{"formula": "C12H12Cl2N2Zn", "sg": "P21/m", "xc": "r2SCAN + SOC", "r2SCAN gap with SOC [eV]": 3.06}
{"formula": "C4H8F4MoN2O4Zn", "sg": "P3121", "xc": "r2SCAN + SOC", "r2SCAN gap with SOC [eV]": 2.99}
{"formula": "lawsonite (CaAl2Si2O7(OH)2·H2O)", "sg": "Cmcm", "xc": "r2SCAN + SOC", "r2SCAN gap with SOC [eV]": 6.08}
{"formula": "rhombohedral InYSe3", "sg": "R3m", "xc": "r2SCAN + SOC", "r2SCAN gap with SOC [eV]": 0.95}
{"formula": "monoclinic C11H9N3O2S", "sg": "P2_1", "xc": "r2SCAN + SOC", "r2SCAN gap with SOC [eV]": 1.00}
{"formula": "monoclinic Ga2TeS2", "sg": "Cc", "xc": "r2SCAN + SOC", "r2SCAN gap with SOC [eV]": 2.12}
{"formula": "orthorhombic Ga2BiSbO8", "sg": "Cmmm", "xc": "r2SCAN + SOC", "r2SCAN gap with SOC [eV]": 0.62}
{"formula": "triclinic RbCuS2O8", "sg": "P-1", "xc": "r2SCAN + SOC", "r2SCAN gap with SOC [eV]": 1.09}